{"compound": "rhombohedral Al1 In1 P1 Sb1", "space_group": "R3m", "system": "(11-20) surface plane, 10.5 Å thick film", "method": "r2SCAN+rVV10", "E_surf [J m-2]": 0.44}